DFT results

At the HSE06@PBE level, Al2AsSb [F-43m] shows a theoretical minimum direct band gap of 1.145 eV. According to HSE06@PBE, MgZnSSe [P3m1, #156] (at 3 gigapascals) has a theoretical minimum direct band gap of 3.136 eV.